Simulation summary

| compound | space group | system | theory | minimum Sr–O interatomic distance in charge state +4 [Å] | distance of the Sr atom from the lattice site, charge +4 [Å] | minimum Sr–O interatomic distance in charge state +2 [Å] | distance of the Sr atom from the lattice site, charge +2 [Å] | minimum Sr–O interatomic distance in charge state 0 [Å] | distance of the Sr atom from the lattice site, charge 0 [Å] |
|---|---|---|---|---|---|---|---|---|---|
| monoclinic WO3 (tungsten trioxide) | P21/c | Sr_W center | r2SCAN | 2.39 | 0.43 | 2.33 | 0.38 | 2.31 | 0.34 |